First-principles data

Q: What does PBEsol give for TiSi (Cmmm) (-2% uniaxial strain along [001])?
A: The distance from Ti to its farthest first-shell neighbor is 2.776 angstrom and the mean lateral strain ε_lat is 0.722 %.

Q: What does PET-OMAD-S+D3(BJ) (machine-learned potential) give for AlGaP₂ (R3m)?
A: The bulk elastic modulus is 86 GPa.

Task: estimate the GW (G₀W₀@PBE) result for Ga₂InScO₆ (R3).
Answer: calculated minimum direct band gap 4.506 eV

Task: estimate the PBE result for Al₂CdPdLi₄ (R3m) (cell parameters taken from Li₄PdCdIn₂).
Answer: mean density of states in a window of roughly ±0.2 eV centred on EF 0.360 states/eV per atom

Task: estimate the PET-OMat-S (machine-learned potential) result for Si3P4 (P63).
Answer: ΔEf 0.05 eV atom⁻¹

Q: What does PBE give for HfSi₂O₆ (C222) (biaxially strained by -1.6% in the (100) plane) (remark: doubtful)?
A: The hole eff. mass (directional harmonic avg.) is 2.341 m_e and the energy difference ΔE with respect to the unstrained lattice is 4.149 meV per atom.

Task: estimate the r2SCAN result for an ultrathin sheet of BiAs₃Se₃Te₃.
Answer: average nearest-neighbor distance 2.680 angstrom, distance between the outermost atomic planes 7.160 angstrom, unit cell dimension a 3.974 angstrom, unit cell dimension b 7.002 angstrom and ⟨d⟩ from the As site to its 6 NNs 2.886 angstrom

Task: estimate the PBEsol result for MnCrPGe (Cm) (uniaxial strain ε = -3% along [100]) (remark: doubtful).
Answer: mean density of states in a window of roughly ±0.4 eV centred on EF 0.743 states/eV per atom, maximum atom-resolved spin moment 1.453 Bohr magnetons, energy difference ΔE with respect to the unstrained lattice 6.932 meV per atom and σ (uniaxial, tension positive) -6.047 GPa